## non-crystalline InGaZnO₄ formed by cooling at 270 kelvin per picosecond, O atom (bonded to 2 In and 1 Zn; 3.81 Å from the defect) at interstitial H (charge +1; as a hydroxyl; nearest metals In at 2.4 Å, In at 2.6 Å, Zn at 2.8 Å, Zn at 2.8 Å and Ga at 2.8 Å)
LAK on r²SCAN geometries results
remark: such values missed their lab check; a learned potential made the glass
¹⁷O C_Q: 5.25 MHz